Simulation summary

We ran r2SCAN ΔSCF on r2SCAN+rVV10 geometries on a surface Hf atom (bonded to 4 O and 3 F; 2.7 Å below the adsorbate-free surface's top heavy atom) beside intact adsorbed SiMe3Cl on fluorinated m-HfO$_2$($\bar{1}$11) at a coverage of 18.3 F atoms nm⁻² (areal coverage of 0.76 per square nanometer) (remark: its lab check passed, but had no case like this; the surface is metastable, as it has a lower form; its calibration, in a metal, may not carry over; a bond of the surface opens; less sure for a transition metal in a compound) and found that its Hf 4f7/2 core-level binding energy (CLBE, from the surface's pre-adsorption vacuum level, aligned to one measured peak) is 24.55 eV.